DFT results

formula & symmetry & method & R at λ = 450 nm [%] & R at λ = 550 nm [%] & R at λ = 633 nm [%] & R at λ = 650 nm [%] \\
\hline
La3Ir2B2N3 & I4/mmm & r2SCAN & 35 & 34 & 38 & 38 \\
MoRh2Pd & Pmmn & r2SCAN & 69 & 67 & 66 & 66 \\